Calculated properties

WC run on FePt6Ni (P4/mmm), under biaxial strain of +2% in the (001) plane, other dimensions fixed finished: net moment = 0.62 μB/atom
r2SCAN run on CdHgZnTe3 (P3m1) finished: shear modulus (Hill average) = 16.46 GPa, Young's modulus (Hill average) = 43.77 GPa, elastic constant C11 = 67.00 GPa, elastic constant C12 = 30.44 GPa, elastic constant C13 = 28.13 GPa
HSE06 run on Co3FeNi4 (Cm) finished: calculated band gap = 0.00 eV
r2SCAN run on ZnInF6 (R-3), +2.4% uniaxial deformation along [0001] finished: volume = 13.1 Å³/atom
PET-OMat-S (machine-learned potential) run on TiTaIrNi5 (Pmm2), under biaxial strain of -1.5% in the (010) plane, other dimensions fixed finished: energy relative to the unstrained cell = 9.115 meV/atom, mean in-plane stress, positive in tension = -8.107 GPa
PBEsol run on Tl2RhCl2Br4 (C2/m) finished: calculated band gap = 0.00 eV
PBEsol run on L12 FePd3, -0.8% uniaxial deformation along [110] finished: volume = 14.0 Å³/atom
r2SCAN run on Ni2AgCu5 (Pmm2), -1% uniaxial deformation along [100] finished: calculated band gap = 0.00 eV